Crystal	System	Functional	Shortest Sc–Te bond length, q = 0 [Å]	Displacement of Sc from the lattice site in charge state 0 [Å]
α-Sb2Te3	Sb-site Sc	HSE06	2.94	0.20